First-principles data

| Compound | Space group | System | Functional | Remark | Result |
|---|---|---|---|---|---|
| a-In-Ga-Zn-O (In:Ga:Zn = 5:1:6) containing an O_i defect | - | at a site where it rests at charge 0 as a peroxide ion, with O bonded to Zn at 2.05 Å, Zn at 2.16 Å, In at 2.22 Å, and O bonded to Zn at 1.94 Å, Zn at 2.24 Å, In at 2.32 Å, Zn at 2.46 Å | DFT (r2SCAN) | a learned potential made the glass; not checked against measurements, and a related check on crystals missed; one site in one model | transition level ε(0/−2) measured from the VBM 0.49 eV |
| Hf interstitial inside the layer of free-standing monolayer 1T-HfSe2 | - | - | rev-vdW-DF2 | a carrier spreads over the cell; such values missed their lab check | transition level ε(+2/+1) measured from the VBM 0.10 eV; transition level ε(+2/+1) measured down from the CBM 0.46 eV; ε(+2/+1) − E_vac -5.59 eV |
| triclinic HZO | #2 | Ta at an interstitial site, ordered alloy | hybrid DFT (HSE06) | a lower state may be missing; spin-orbit coupling matters here, and is left out; less sure for a partly filled d or f shell; the host's gap may be too narrow; this method missed its lab check | transition level ε(+4/+3) measured from the VBM 3.03 eV; transition level ε(+4/+3) measured down from the CBM 2.42 eV; transition level ε(+3/+2) measured from the VBM 3.37 eV; transition level ε(+3/+2) measured down from the CBM 2.08 eV; transition level ε(+2/+1) measured from the VBM 4.06 eV; transition level ε(+2/+1) measured down from the CBM 1.39 eV |
| 4H-silicon carbide | - | Fe at an interstitial site, spin magnetic moments of 3 and 2 μB in charge states +1 and 0, respectively, metastable in charge state 0 | DD-r²SCAN | - | transition level ε(+1/0) measured from the VBM 2.30 eV; transition level ε(+1/0) measured down from the CBM 1.20 eV |
| amorphous HfO2 with one added Co atom | - | averaged over the lowest-energy site in each cell | PBEsol on r²SCAN geometries | not checked against measurements; a learned potential made the glass; this method may prefer other sites | transition level ε(+3/+2) measured from the VBM 1.24 eV |
| alpha-silicon nitride | - | Si-site Pt, Wyckoff position 6c, coordinated by 4 N at an average distance of 1.74 Å | r²SCAN with HSE06 band edges | spin-orbit coupling matters here, and is left out; less sure for a partly filled d or f shell; the host's gap may be too narrow | transition level ε(−1/−2) measured from the VBM 3.79 eV; transition level ε(−1/−2) measured down from the CBM 2.34 eV |
| interstitial C inside the layer in free-standing monolayer InSe | - | - | dielectric-dependent range-separated hybrid r²SCAN | such values missed their lab check | transition level ε(−1/−2) measured from the VBM 3.04 eV; transition level ε(−1/−2) measured down from the CBM 0.14 eV; ε(-1/-2) − E_vac -3.91 eV |
| cubic calcium fluoride | #225 | Ca-site Ge | r²SCAN with HSE06 band edges | the host's gap may be too narrow | transition level ε(+2/0) measured from the VBM 3.90 eV; transition level ε(+2/0) measured down from the CBM 5.55 eV |